First-principles data

| Crystal | System | Functional | C-H bond length in the transition state (breaking bond) [Å] | ν_imag of the transition state (magnitude, slab frozen) [cm⁻¹] | net charge on the adsorbate at the saddle point (Bader partitioning) [e] | ZPE difference between transition state and initial state [eV] |
|---|---|---|---|---|---|---|
| reaction Ru(CH2CHCHCH2)(PhEt)* → Ru(CH2CHCHCH)(PhEt)* + H* on Ru(10-15) | PhEt: ethylbenzene | rev-vdW-DF2 | 1.50 | 772 | -0.73 | -0.14 |